{"compound": "BaNi2F6", "space_group": "No. 62", "method": "r2SCAN+U", "ρ [g/cm³]": 4.89, "formation energy with respect to competing phases [meV atom⁻¹]": 32}
{"compound": "TeF4", "space_group": "No. 19", "method": "r2SCAN+D4", "ρ [g/cm³]": 4.59, "formation energy with respect to competing phases [meV atom⁻¹]": -193, "measured": "density 4.21 g/cm³"}
{"compound": "Pr2BiN", "space_group": "No. 129", "method": "r2SCAN+rVV10", "ρ [g/cm³]": 7.88, "formation energy with respect to competing phases [meV atom⁻¹]": 7, "density of states at the Fermi energy [per eV per atom]": 0.13}
{"compound": "Sn3S4", "space_group": "No. 12", "method": "r2SCAN+rVV10", "ρ [g/cm³]": 4.74, "formation energy with respect to competing phases [meV atom⁻¹]": 90, "cohesive energy [eV per atom]": 3.65}
{"compound": "CaCu5-type YFe5", "space_group": "P6/mmm", "method": "r2SCAN", "ρ [g/cm³]": 6.82, "formation energy with respect to competing phases [meV atom⁻¹]": 21, "cohesive energy [eV per atom]": 4.57, "density of states at the Fermi energy [per eV per atom]": 0.81}
{"compound": "AlPSe2S2", "space_group": "P1", "system": "no spin", "method": "r2SCAN+rVV10", "ρ [g/cm³]": 2.88, "cohesive energy [eV per atom]": 3.69}
{"compound": "LiMoN2", "space_group": "No. 160", "method": "r2SCAN", "ρ [g/cm³]": 5.65, "cohesive energy [eV per atom]": 4.82, "density of states at the Fermi energy [per eV per atom]": 0.59}
{"compound": "ZrTa2C", "space_group": "I4/mmm", "method": "r2SCAN", "ρ [g/cm³]": 11.86, "cohesive energy [eV per atom]": 7.70, "density of states at the Fermi energy [per eV per atom]": 0.775}